First-principles data

vacuum-separated ZrO₂ (001) slab containing 6 cation layers and constructed from the monoclinic structure (space group P21/c), 2×1 cell, bare, doped with 2 Sc for Zr and 1 O vacancy per 54 Å² cell, dopants in the second cation layer
functional: one-shot HSE06 on r2SCAN+rVV10 orbitals and geometries
remark: not checked against measurements; includes a move of the O vacancy to the surface
Sc dopant solution energy vs. bixbyite Sc₂O₃ taken in and monoclinic ZrO₂ expelled: 0.338 eV per Sc